(11-20)-oriented Al4RhF15 surface [R32] | r2SCAN meta-GGA | adsorbate bond length d(CO) 1.127 Å
Hf5Pt2Cu3In3Sn2 [Cm] | r2SCAN meta-GGA | D_calc 11.21 g/cm³ | energy relative to competing phases 26 meV/atom | cohesive energy per atom 5.13 eV/atom
Ga3AlN4 [Cmc21] | r2SCAN+rVV10 | net magnetic moment μ 0.00 μB per atom
SrYRh2 [Pmmn] | DFT (PBEsol) | D_calc 6.67 g/cm³ | energy relative to competing phases 178 meV/atom | D(EF) 0.83 per eV per atom